First-principles data

Crystal, System, Functional, Remark, Thermodynamic threshold energy at 0 K [eV]
the gas-phase dissociative ionization e⁻ + SiMe2I2 → SiMeI2 + CH3⁺ + 2 e⁻, -, CCSD(T)//ωB97X-D3(BJ), not checked against measurements, 13.57
the gas-phase dissociative electron attachment e⁻ + IrFCl2 → IrCl2 + F⁻, -, B2GP-PLYP-D3(BJ)//ωB97X-D3(BJ), not checked against measurements, -0.17
gas-phase dissociative electron attachment e⁻ + GeH2Et2 → GeHEt2 + H⁻, -, ωB97M-V//ωB97X-D3(BJ), not checked against measurements, 2.82
gas-phase ion-pair formation e⁻ + ZnCl2(thf) → ZnCl2⁻ + THF⁺ + e⁻, thf: tetrahydrofuran, PBE0-D3(BJ)//ωB97X-D3(BJ), not checked against measurements, 8.68
the gas-phase dissociative ionization e⁻ + CH2Ph → Ph + CH2⁺ + 2 e⁻, parent molecule: benzyl radical, B2GP-PLYP-D3(BJ)//ωB97X-D3(BJ), not checked against measurements; spin-contaminated, 15.38
gas-phase dissociative electron attachment e⁻ + CuCl(C2Me2) → Cu(C2Me2) + Cl⁻, C2Me2: 2-butyne, B2GP-PLYP-D3(BJ)//ωB97X-D3(BJ), not checked against measurements, 1.58
gas-phase reaction e + InF2Cl → InFCl + F⁺ + 2e, -, ωB97M-V//ωB97X-D3(BJ), not checked against measurements, 21.86
gas-phase dissociative electron attachment e⁻ + BH2(NHtBu) → BH(NHtBu)⁻ + H, -, B2GP-PLYP-D3(BJ)//ωB97X-D3(BJ), not checked against measurements, 4.60